According to r2SCAN, Zr3Au5 (space group P4/mmm) has a reflectance (450 nm) of 48 %, a reflectance (550 nm) of 48 %, a reflectance (633 nm) of 48 % and a reflectance (650 nm) of 49 %.
According to r2SCAN, Pd7Ga (space group Fm-3m) has a reflectance (450 nm) of 58 %, a reflectance (550 nm) of 66 %, a reflectance (633 nm) of 70 % and a reflectance (650 nm) of 71 %.
According to r2SCAN, MnAu3 (space group P4/mmm) has a reflectance (450 nm) of 58 %, a reflectance (550 nm) of 56 %, a reflectance (633 nm) of 59 % and a reflectance (650 nm) of 61 %.
According to r2SCAN, CaAu4Al (space group Cmcm) has a reflectance (450 nm) of 73 %, a reflectance (550 nm) of 78 %, a reflectance (633 nm) of 79 % and a reflectance (650 nm) of 80 %.
At the r2SCAN level, La2ZnAl7 (space group P4mm) shows a reflectance (450 nm) of 61 %, a reflectance (550 nm) of 60 %, a reflectance (633 nm) of 60 % and a reflectance (650 nm) of 59 %.
At the r²SCAN+rVV10 level, Sr4YSe5 (space group I4/m) shows a reflectance (450 nm) of 15 %, a reflectance (550 nm) of 11 %, a reflectance (633 nm) of 8 % and a reflectance (650 nm) of 8 %.
According to r2SCAN, PtIn2 (space group C2/m) has a reflectance (450 nm) of 59 %, a reflectance (550 nm) of 58 %, a reflectance (633 nm) of 62 % and a reflectance (650 nm) of 62 %.
At the r2SCAN level, Zr8Ta (space group I4/mmm) shows a reflectance (450 nm) of 52 %, a reflectance (550 nm) of 53 %, a reflectance (633 nm) of 59 % and a reflectance (650 nm) of 61 %.
According to r2SCAN, BaMg10Al2 (space group Fmmm) has a reflectance (450 nm) of 80 %, a reflectance (550 nm) of 80 %, a reflectance (633 nm) of 79 % and a reflectance (650 nm) of 79 %.
At the r2SCAN level, SrRuSi3 (space group I4mm) shows a reflectance (450 nm) of 49 %, a reflectance (550 nm) of 56 %, a reflectance (633 nm) of 64 % and a reflectance (650 nm) of 65 %.
According to r2SCAN, Sc3Pd4Cd (space group R-3m) has a reflectance (450 nm) of 28 %, a reflectance (550 nm) of 40 %, a reflectance (633 nm) of 51 % and a reflectance (650 nm) of 56 %.
At the r2SCAN level, Sc3Au2Zn (space group P-3m1) shows a reflectance (450 nm) of 35 %, a reflectance (550 nm) of 37 %, a reflectance (633 nm) of 43 % and a reflectance (650 nm) of 44 %.